Simulation summary

1. PbPd2Pa2S6 in P-1: r2SCAN shifted to the HSE06 gap computed onset energy in excess of the band gap E$_g$ 0.11 eV, photon energy hν at the 10 per micron onset of direct absorption 1.76 eV, coefficient of direct absorption for 589 nm light 37 per μm, photovoltaic efficiency limit of a 0.5 μm film from direct optical transitions 27.0 %
2. C$_{14}$H$_9$IN$_4$O$_2$ in P2$_1$, monoclinic: r2SCAN+rVV10 shifted to the HSE06 gap computed onset energy in excess of the band gap E$_g$ 0.15 eV, photon energy hν at the 10 per micron onset of direct absorption 4.11 eV, coefficient of direct absorption for 589 nm light 0.00 per μm, photovoltaic efficiency limit of a 0.5 μm film from direct optical transitions 6.7 %
3. SrMgSn$_2$Se$_4$ in P2/m, monoclinic: r2SCAN+rVV10 shifted to the HSE06 gap computed onset energy in excess of the band gap E$_g$ 0.66 eV, photon energy hν at the 10 per micron onset of direct absorption 2.63 eV, coefficient of direct absorption for 589 nm light 4.8 per μm, photovoltaic efficiency limit of a 0.5 μm film from direct optical transitions 17.0 %
4. Ba$_2$MnZrSe$_5$ in Cmc2$_1$, orthorhombic: r2SCAN+rVV10 shifted to the HSE06 gap computed onset energy in excess of the band gap E$_g$ 0.31 eV, photon energy hν at the 10 per micron onset of direct absorption 2.51 eV, coefficient of direct absorption for 589 nm light 2.0 per μm, photovoltaic efficiency limit of a 0.5 μm film from direct optical transitions 23.0 %
5. Na4US5 in I4/m: r2SCAN shifted to the HSE06 gap with spin–orbit coupling computed onset energy in excess of the band gap E$_g$ 0.14 eV, photon energy hν at the 10 per micron onset of direct absorption 2.07 eV, coefficient of direct absorption for 589 nm light 12 per μm, photovoltaic efficiency limit of a 0.5 μm film from direct optical transitions 21.0 %
6. BaSr$_3$Bi$_2$O in I4mm, tetragonal: r2SCAN shifted to the HSE06 gap with spin–orbit coupling computed onset energy in excess of the band gap E$_g$ 0.08 eV, photon energy hν at the 10 per micron onset of direct absorption 1.89 eV, coefficient of direct absorption for 589 nm light 13 per μm, photovoltaic efficiency limit of a 0.5 μm film from direct optical transitions 22.1 %
7. rhombohedral Rb2AgInCl6 in R-3: r2SCAN+rVV10 shifted to the HSE06 gap computed onset energy in excess of the band gap E$_g$ 0.62 eV, photon energy hν at the 10 per micron onset of direct absorption 4.28 eV, coefficient of direct absorption for 589 nm light 0.00 per μm, photovoltaic efficiency limit of a 0.5 μm film from direct optical transitions 3.5 %
8. Ba$_2$Ag(PO$_4$)$_2$ in C2/m, monoclinic: r2SCAN shifted to the HSE06 gap computed onset energy in excess of the band gap E$_g$ 0.08 eV, photon energy hν at the 10 per micron onset of direct absorption 2.29 eV, coefficient of direct absorption for 589 nm light 0.00 per μm, photovoltaic efficiency limit of a 0.5 μm film from direct optical transitions 8.6 %
9. Tl$_3$CrBr$_6$ in P2$_1$/c, monoclinic: r2SCAN+U+rVV10 shifted to the HSE06 gap computed onset energy in excess of the band gap E$_g$ 0.11 eV, photon energy hν at the 10 per micron onset of direct absorption 2.55 eV, coefficient of direct absorption for 589 nm light 0.00 per μm, photovoltaic efficiency limit of a 0.5 μm film from direct optical transitions 16.0 %
10. CoPaI6 in P-31m: r2SCAN+U+rVV10 shifted to the HSE06 gap computed onset energy in excess of the band gap E$_g$ 0.04 eV, photon energy hν at the 10 per micron onset of direct absorption 1.66 eV, photovoltaic efficiency limit of a 0.5 μm film from direct optical transitions 27.2 %
11. BiVO(PO4) in P-1: r2SCAN+U shifted to the HSE06 gap computed onset energy in excess of the band gap E$_g$ 0.11 eV, photon energy hν at the 10 per micron onset of direct absorption 2.47 eV, coefficient of direct absorption for 589 nm light 0.00 per μm, photovoltaic efficiency limit of a 0.5 μm film from direct optical transitions 16.9 %
12. CaZnAsF in P4/nmm, tetragonal: r2SCAN shifted to the HSE06 gap computed onset energy in excess of the band gap E$_g$ 0.86 eV, photon energy hν at the 10 per micron onset of direct absorption 3.27 eV, coefficient of direct absorption for 589 nm light 0.044 per μm, photovoltaic efficiency limit of a 0.5 μm film from direct optical transitions 5.4 %
13. BaSrNCl in R$\bar{3}$m, rhombohedral: r2SCAN+rVV10 shifted to the HSE06 gap computed onset energy in excess of the band gap E$_g$ 0.14 eV, photon energy hν at the 10 per micron onset of direct absorption 3.22 eV, coefficient of direct absorption for 589 nm light 0.00 per μm, photovoltaic efficiency limit of a 0.5 μm film from direct optical transitions 12.0 %
14. CsCeCuS$_3$ in Cmcm, orthorhombic: r2SCAN+rVV10 shifted to the HSE06 gap computed onset energy in excess of the band gap E$_g$ 0.18 eV, photon energy hν at the 10 per micron onset of direct absorption 2.25 eV, coefficient of direct absorption for 589 nm light 3.8 per μm, photovoltaic efficiency limit of a 0.5 μm film from direct optical transitions 20.5 %
15. CmPN2 in C2/c: r2SCAN shifted to the HSE06 gap computed onset energy in excess of the band gap E$_g$ 0.75 eV, photon energy hν at the 10 per micron onset of direct absorption 2.91 eV, coefficient of direct absorption for 589 nm light 0.00 per μm, photovoltaic efficiency limit of a 0.5 μm film from direct optical transitions 7.0 %
16. YTOS in I4/mmm, tetragonal: r2SCAN shifted to the HSE06 gap computed onset energy in excess of the band gap E$_g$ 0.84 eV, photon energy hν at the 10 per micron onset of direct absorption 3.60 eV, coefficient of direct absorption for 589 nm light 0.030 per μm, photovoltaic efficiency limit of a 0.5 μm film from direct optical transitions 5.6 %